Simulation summary

With PBEsol ΔSCF on r2SCAN+rVV10 geometries, we obtain for a Si atom (in F2Si; bonded to 2 F, and to O and Si of the surface) of reacted SiF2 (inserted into a surface Si-O bond) on amorphous SiO2 with 4.1 OH per nm² (coverage 0.69 per nm²) (remark: its lab check passed, but had no case like this; one small patch, and a learned potential made the glass; the surface is metastable, as it has a lower form; other products may be lower) an EB(Si 2p3/2) (adsorbate-free surface E_vac = 0, calibrated to one experimental line) of 108.33 eV and a Si 2p3/2 core-level shift with respect to the substrate line of -0.26 eV.

Calculations on a surface Si atom (bonded to 3 Si, and to Si of the adsorbate; 0.3 Å below the adsorbate-free surface's top heavy atom) beside reacted SiH3(NMe2) (split into SiH3 (on Si) and C2H6N (on Si)) on clean Si(100)-p(2×2) with buckled dimers (0.85 nm⁻² coverage) with r2SCAN ΔSCF on r2SCAN+rVV10 geometries (remark: its lab check passed, but had no case like this; other products may be lower) yield an EB(Si 2p3/2) (adsorbate-free surface E_vac = 0, calibrated to one experimental line) of 104.14 eV, a Si 2p3/2 core-level shift with respect to the substrate line of -0.11 eV, a ΔBE_initial(Si 2p3/2) vs. substrate peak of -0.25 eV and a final-state term of ΔEB(Si 2p3/2) relative to the substrate peak of 0.14 eV.